- C11b MoSi2 with Al substituted on Mo sites at the (112)[1-10] symmetric tilt grain boundary, one impurity atom per 0.82 nm²: PBEsol (remark: not checked against measurements) E_seg,min (from a substitutional site in bulk MoSi2, negative if bound) -1.16 eV